First-principles data

We ran r2SCAN+D3(BJ)-ATM on aluminum replacing zinc in ZnSnMg₂O₄ (space group #25) (1 out of 4) (remark: doubtful) and found that its net spin magnetic moment per cell is 0.259 μB and its maximum local spin moment is 0.017 μB.

We ran GGA-PBEsol on Cu₅Ge (space group #65) and found that its volume per atom is 11.9 Å³ per atom.

When Ga3Al3Sb2PAs3 (space group Cm) is calculated with GGA-PBEsol, the average distance from P to its 4 nearest neighbors is 2.375 angstrom and the average distance from Sb to its 4 nearest neighbors is 2.614 angstrom.

When the (010) surface of Cs2TiF4Cl2 (space group C2/m) (13.7 Å film) is calculated with HSE, the calculated smallest direct gap is 4.843 eV.

We ran GGA-PBEsol on Cd substituting for Ag in AgIBr2 (space group C2/m) (1 in 8) and found that its substitution energy E_sub is -0.68 eV.

We ran rVV10 on a 2D sheet of PtMnSe₄ (space group #12) (1-layer) (remark: not the ground state) and found that its IP is 5.43 eV.

We ran GGA-PBEsol on Sc₂Te₃(010) (space group #12) (18.2-Å-thick slab) and found that its EA is 4.64 eV.

When the neutral arsenic self-interstitial in Al₂Ga₂BAs₅ (space group #160) (40-atom supercell, referenced to the pure elements) is calculated with PET-OMAD-S+D3(BJ) (machine-learned potential), the defect formation energy is 1.18 eV.